Calculations on the reaction N-H* + HfCl4 → N-HfCl3* + HCl at a full inhibitor layer of pivalic acid (bound by tBuCOOH + NH2* → C5H9O2* + NH3; 3.4 per nm²), less one molecule per cell, on a-Si3N4 slab terminated by NH2 (4.3 nm⁻²) and NH (4.3 nm⁻²) (cell footprint 1.16 nm², gas pressure set to 10 Pa) with transition-state theory on r2SCAN+rVV10 (remark: not checked against measurements; from a constrained structure, not a true saddle; its edge-sharing tetrahedra may be unusually reactive; one patch of a glass that a learned potential made; the slab has a lower form; the true top may be higher; with estimated vibrations) yield an Arrhenius activation energy Ea with the adsorbed state as initial state, T = 250 °C of 1.87 eV, a log10 of the first-order pre-exponential factor for reaction of the adsorbed species in s⁻¹ at 250 °C of 13.1, a log10 of the rate constant from the adsorbed state in s⁻¹ at 250 °C of -4.9 and a lg of the reactive collision probability at the surface at 250 °C of -10.4.
Calculations on the reaction O-H* + AlMe3 → O-AlMe2* + CH4 (AlMe3 = trimethylaluminium) on amorphous SiO2 with 4.1 OH per nm² (1.45 nm² cell, gas at 10 Pa) with transition-state theory on ωB97M-V//r2SCAN+rVV10 (remark: r2SCAN+rVV10 missed its lab check on sticking probabilities; one patch of a glass that a learned potential made; the slab has a lower form) yield an Arrhenius activation energy Ea with the adsorbed state as initial state, T = 250 °C of 0.28 eV, a log10 of the rate constant from the adsorbed state in s⁻¹ at 250 °C of 10.2, a log10 of the rate constant of the reverse reaction in s⁻¹ at 250 °C of -6.6 and a lg of the reactive collision probability at the surface at 250 °C of 0.0.
Calculations on the reaction HfCp(NMe2)3 → C11H22HfN3* + H* (by C-H scission; HfCp(NMe2)3 = (cyclopentadienyl)tris(dimethylamido)hafnium) at a full inhibitor layer of 1-octanethiol (bound by OctSH → C8H17S* + ½ H2; 6.1 per nm²), less one molecule per cell, on clean copper (111) surface (cell footprint 1.48 nm², gas pressure set to 10 Pa) with transition-state theory on rev-vdW-DF2//r2SCAN+rVV10 (remark: not checked against measurements; a lower path may exist; a surface atom is drawn up, over an unknown barrier; from a constrained structure, not a true saddle; with estimated vibrations) yield an Arrhenius activation energy Ea with the adsorbed state as initial state, T = 250 °C of 5.78 eV, a log10 of the rate constant from the adsorbed state in s⁻¹ at 250 °C of -42.9 and a lg of the reactive collision probability at the surface at 250 °C of -58.2.
With transition-state theory on optB88-vdW//r2SCAN+rVV10, we obtain for the reaction [C4H9N]H* + Hf(NMe2)4 → [C4H9N]Hf(NMe2)3* + HNMe2 (Hf(NMe2)4 = tetrakis(dimethylamido)hafnium) at a full inhibitor layer of butylamine (bound by BuNH2 → C4H10N* + ½ H2; 2.5 per nm²) on clean ruthenium (0001) surface (cell footprint 1.57 nm², gas pressure set to 10 Pa) (remark: not checked against measurements; an unconfirmed saddle; with estimated vibrations) an Arrhenius activation energy Ea with the adsorbed state as initial state, T = 250 °C of 0.94 eV, a log10 of the rate constant from the adsorbed state in s⁻¹ at 250 °C of -0.4, a log10 of the rate constant of the reverse reaction in s⁻¹ at 250 °C of 9.9 and a lg of the reactive collision probability at the surface at 250 °C of -8.8.
Calculations on the reaction O-H* + Mo(PhEt)2 → O-Mo(PhEt)(PhEt·H)* (Mo(PhEt)2 = bis(ethylbenzene)molybdenum) on amorphous Al2O3 with 7.2 OH/nm² (cell footprint 2.22 nm², gas pressure set to 10 Pa) with transition-state theory on optB88-vdW//r2SCAN+rVV10 (remark: r2SCAN+rVV10 missed its lab check on sticking probabilities; a lower path may exist; one patch of a glass that a learned potential made; other bonds change too; the slab has a lower form) yield an Arrhenius activation energy Ea with the adsorbed state as initial state, T = 250 °C of 1.24 eV, a log10 of the rate constant from the adsorbed state in s⁻¹ at 250 °C of 0.0, a log10 of the rate constant of the reverse reaction in s⁻¹ at 250 °C of 2.8 and a log₁₀ of the forward reaction rate per surface site (s⁻¹) at 250 °C, back reaction ignored of -2.5.
With transition-state theory on r2SCAN+rVV10, we obtain for the reaction Ru(tmm)(CO)3 → C7H5O3Ru* + H* (by C-H scission; Ru(tmm)(CO)3 = tricarbonyl(trimethylenemethane)ruthenium) at a full inhibitor layer of 3-hexyne (bound by hexyne → C6H9* + ½ H2; 3.4 per nm²), less one molecule per cell, on bare W(110) (1.48 nm² cell, gas at 10 Pa) (remark: not checked against measurements; with estimated vibrations) an Arrhenius activation energy Ea with the adsorbed state as initial state, T = 250 °C of 0.83 eV, a log10 of the first-order pre-exponential factor for reaction of the adsorbed species in s⁻¹ at 250 °C of 13.1, a log10 of the rate constant from the adsorbed state in s⁻¹ at 250 °C of 5.1, a log10 of the rate constant of the reverse reaction in s⁻¹ at 250 °C of 5.0 and a lg of the reactive collision probability at the surface at 250 °C of -2.8.
With transition-state theory on optB88-vdW//r2SCAN+rVV10, we obtain for the reaction N-H* + RuO4 → N-RuO3(OH)* on TiN(111), with a full layer of NH in the places of the next N (0.93 nm² cell, gas at 10 Pa) (remark: r2SCAN+rVV10 missed its lab check on sticking probabilities; a structure isn't fully relaxed; includes a rearrangement of the surface) an Arrhenius activation energy Ea with the adsorbed state as initial state, T = 250 °C of 0.66 eV, a log10 of the rate constant from the adsorbed state in s⁻¹ at 250 °C of 5.9 and a log₁₀ of the forward reaction rate per surface site (s⁻¹) at 250 °C, back reaction ignored of 4.2.